HSE gives an F-decorated As vacancy near the Al2O3 interface on the Ga-terminated GaAs(001) surface (1.7 Å below interface 1 on the GaAs side, top Al2O3/cation-terminated GaAs(001) interface) (remark: one site in one model; one charge is only metastable; includes a wider rearrangement of the stack; its depth differs with its charge; this method missed its lab check) a thermodynamic charge-state transition energy (+1/0) from the valence band top of GaAs of -0.27 eV and a thermodynamic charge-state transition energy (0/-1) from the valence band top of GaAs of 1.63 eV.